Computed values

r2SCAN+rVV10 run on fluorinated α-Al2O3(0001), with 15.3 F per nm², reaction AlH2* + F* → Al vacancy + AlH2F(g) at a top Al atom (originally bonded to 3 O and 3 F), 1.37 nm² cell (remark: not checked against measurements) finished: etch product desorption energy = 3.91 eV